Calculated properties

- alpha-quartz SiO2 in P3221: r2SCAN+U decomposition energy per O$_{2}$ released 9.36 eV per molecule, mass of O$_{2}$ liberated in step 1 per unit mass of starting material 53.3 %
- La3 O10 U2 in Cm: r2SCAN+U (remark: the crystal is unstable) decomposition energy per O$_{2}$ released 2.29 eV per molecule
- monoclinic gadolinium molybdate, species: O2: r2SCAN+U decomposition energy per O$_{2}$ released 3.88 eV per molecule, mass of O$_{2}$ liberated in step 1 per unit mass of starting material 4.0 %
- O6 Pb1 Sr1 Ti2 in Amm2: r2SCAN+U (remark: the crystal is unstable) decomposition energy per O$_{2}$ released 5.45 eV per molecule
- Ni1 O6 Pt2 Zn1 in Cmmm, species: O2: r2SCAN meta-GGA decomposition energy per O$_{2}$ released 1.32 eV per molecule, mass of O$_{2}$ liberated in step 1 per unit mass of starting material 1.7 %